Simulation summary

| formula | space group | case | functional | surface formation energy [J/m2] |
|---|---|---|---|---|
| (10-12)-oriented BaAu2 surface | P6/mmm, no. 191 | - | DFT (r2SCAN) | 0.65 |
| Ta2Si | I4/mcm | (112) surface | DFT (r2SCAN) | 2.66 |